We ran r2SCAN+rVV10 on the (110) surface of ScAlN2 in P4/nmm (10.8 Å film) and found that its surface energy γ is 1.31 J/m^2.
When the (10-10) surface plane of Ti4Ir3 in P63/m (12.9-Å-thick slab) is calculated with r2SCAN+SOC (remark: doubtful: it includes the strain energy of another functional's geometry), the surface energy γ is 2.45 J/m^2.
We ran HSE on the (110) surface plane of YHf4Co5 in P4/mmm (8.9-Å-thick slab) (remark: doubtful: it includes the strain energy of another functional's geometry) and found that its surface energy γ is 2.09 J/m^2.
We ran r²SCAN on the (110) surface plane of Fe4Pt3Ni in P4/mmm (5.6-Å-thick slab) and found that its surface energy γ is 2.29 J/m^2.
We ran optPBE-vdW on the (11-20) surface of La2Rh in R-3m (4.2 Å film) (remark: doubtful: it includes the strain energy of another functional's geometry) and found that its surface energy γ is 1.00 J/m^2.
When ZnTe (F-43m) is measured, the surface energy is 0.56 J/m² ((110) face, fracture energy, fracture experiments). When the (10-10) surface plane of ZnTe in P63mc (11.1-Å-thick slab) is calculated with GGA-PBEsol, the surface energy γ is 0.39 J/m^2.
When the (110) surface plane of ScTi2Co3 in P4/mmm (8.4-Å-thick slab) is calculated with r2SCAN+rVV10 (remark: doubtful: it includes the strain energy of another functional's geometry), the surface energy γ is 2.40 J/m^2.
When the (001) surface plane of Hf2Zr3C2N3 in I4/mmm (11.4-Å-thick slab) is calculated with r²SCAN, the surface energy γ is 1.38 J/m^2.
When the (010) surface plane of CrFe2Rh3 in Cmmm (16.8-Å-thick slab) is calculated with PET-OMat-S (machine-learned potential), the surface energy γ is 2.32 J/m^2.
We ran r²SCAN on the (110) surface plane of Nb4W3Mo4 in C2/m (8.9-Å-thick slab) and found that its surface energy γ is 3.06 J/m^2.
When the (100) surface plane of CaAuZn3 in I4mm (4.1-Å-thick slab) is calculated with r²SCAN, the surface energy γ is 0.95 J/m^2.
We ran r²SCAN on the (100) surface plane of NbW4Mo in C2/m (11.7-Å-thick slab) and found that its surface energy γ is 3.66 J/m^2.
When the (11-20) surface plane of FeCo4Ni in P3m1 (4.9-Å-thick slab) is calculated with HSE (remark: doubtful: it includes the strain energy of another functional's geometry), the surface energy γ is 1.47 J/m^2.
We ran PET-OMAD-S (machine-learned potential) on the (100) surface plane of Li2SrGeS4 in I-42m (16.3-Å-thick slab) and found that its surface energy γ is 0.43 J/m^2.
We ran MACE-MPA-0 (machine-learned potential) on the (11-20) surface plane of MoZnInF6 in P312 (5.5-Å-thick slab) and found that its surface energy γ is 0.48 J/m^2.
We ran HSE on the (0001) surface plane of Pt3Pd2Zn4 in P-3m1 (8.0-Å-thick slab) (remark: doubtful: it includes the strain energy of another functional's geometry) and found that its surface energy γ is 1.50 J/m^2.
When the (110) surface plane of half-Heusler HfRhAs (10.6-Å-thick slab) is calculated with GAM, the surface energy γ is 1.41 J/m^2.
When the (001) surface plane of CaAlF6 in Fm-3m (12.1-Å-thick slab) is calculated with WC (remark: doubtful: it includes the strain energy of another functional's geometry), the surface energy γ is 0.27 J/m^2.
When the (110) surface plane of Mg2Si3O8 in C2/m (4.7-Å-thick slab) is calculated with GGA-PBEsol, the surface energy γ is 1.11 J/m^2.
We ran HSE on the (110) surface plane of Au3Sn2Sb2 in C2/m (4.0-Å-thick slab) (remark: doubtful: it includes the strain energy of another functional's geometry) and found that its surface energy γ is 0.44 J/m^2.
We ran PET-OMat-S (machine-learned potential) on the (110) surface plane of Au2AgZn in P4/mmm (4.2-Å-thick slab) and found that its surface energy γ is 0.77 J/m^2.
When the (11-20) surface of Ga2AlBAs4 in R3m (7.7 Å film) is calculated with HSE, the surface energy γ is 0.55 J/m^2.
When the (100) surface of PbTe2 in I4/mcm (3.4 Å film) is calculated with MS1 (remark: doubtful: it includes the strain energy of another functional's geometry), the surface energy γ is 0.33 J/m^2.
When the (111) surface of L12 Ni3Ge in Pm-3m (8.1 Å film) is calculated with GGA-PBEsol, the surface energy γ is 1.94 J/m^2.
We ran r2SCAN+SOC on the (110) surface of RuPt5Pd4 in P4/mmm (7.7 Å film) (remark: doubtful: it includes the strain energy of another functional's geometry) and found that its surface energy γ is 2.07 J/m^2.
When the (11-20) surface plane of V2PdAgS4 in P-3m1 (4.7-Å-thick slab) is calculated with r2SCAN+rVV10 (remark: doubtful: it includes the strain energy of another functional's geometry), the surface energy γ is 1.26 J/m^2.
When the (010) surface plane of Ga3AlN2As2 in Cm (5.3-Å-thick slab) is calculated with HSE (remark: doubtful: it includes the strain energy of another functional's geometry), the surface energy γ is 0.33 J/m^2.
When the (11-20) surface plane of LaAuZnAs2 in P3m1 (8.6-Å-thick slab) is calculated with vdW-DF3-opt1 (remark: doubtful: it includes the strain energy of another functional's geometry), the surface energy γ is 0.79 J/m^2.
We ran GGA-PBEsol on the (11-20) surface of TaTi2O6 in P-31m (9.9 Å film) and found that its surface energy γ is 1.08 J/m^2.
When the (110) surface plane of Sc5S2 in C2/c (11.0-Å-thick slab) is calculated with HISS (remark: doubtful: it includes the strain energy of another functional's geometry), the surface energy γ is 1.38 J/m^2.
We ran r²SCAN on the (010) surface plane of Ti2Ta4Nb in P-1 (12.2-Å-thick slab) and found that its surface energy γ is 2.55 J/m^2.
We ran HSE on the (11-20) surface of Ca2SnTe3 in P-3m1 (6.7 Å film) and found that its surface energy γ is 0.60 J/m^2.